{"compound": "an O vacancy near the interface of orthorhombic Hf0.5Zr0.5O2(100) on amorphous Al2O3", "system": "2.9 Å into the amorphous Al2O3 from interface 2, at a site bonded to 3 Al", "method": "HSE", "remark": "one site in one model; one charge is only metastable; the glass itself may hold the carrier; a lower structure may be missing; this method missed its lab check", "(+2/+1) charge transition level above the VBM of orthorhombic Hf₀.₅Zr₀.₅O₂ [eV]": 5.62, "(+2/+1) transition level below the conduction band minimum of orthorhombic Hf₀.₅Zr₀.₅O₂ [eV]": -0.05, "thermodynamic charge-state transition energy (+2/+1) measured from the valence band top of amorphous Al₂O₃ [eV]": 5.25, "E_c − E(+2/+1), amorphous Al₂O₃ [eV]": 0.19}
{"compound": "SiH₃SiHSiH₃ on the Si-terminated (112) surface of tetragonal MoSi₂ bearing 2.4 (CH₃)₃CN species per nm²", "system": "lateral cell area: 1.65 nm²", "method": "r2SCAN+rVV10//rev-vdW-DF2", "remark": "the same calculation in rev-vdW-DF2 missed its lab check on clean surfaces; the layer rearranges into a higher form than its reference, and a lower one may exist; the clean surface's cell may differ in width", "ΔΔE_ads vs. clean surface (positive = weaker binding) [eV]": 0.52}